Calculated properties

Crystal, Space group, Theory, Stabilisation energy of spiral magnetic order with respect to the lowest-energy collinear order [meV per magnetic atom], Proportion of the spin-twist energy penalty cancelled by competing interactions [%], Angle away from parallel or antiparallel alignment for the spiral's nearest rotating spins [°], Spin-spiral rotation angle per unit length [° per nm]
spinel CoFe2O4, No. 227, r²SCAN+U, 0.0, 30, 0.00, 0